Computed values

bare W(110), surface W atom (bonded to 10 W, and to 2 C of the adsorbate; level with the adsorbate-free surface's top heavy atom; one of 2 alike) beside intact adsorbed RuCp2, coverage 0.88 per nm²
functional: PBEsol ΔSCF on r2SCAN+rVV10 geometries
remark: its lab check passed, but had no case like this; partly dissociated, with a bond stretched by over 18%
W 4f7/2 core-level binding energy (CLBE, Fermi-level reference, aligned to one measured peak): 31.10 eV
W 4f7/2 BE shift from the substrate signal: -0.30 eV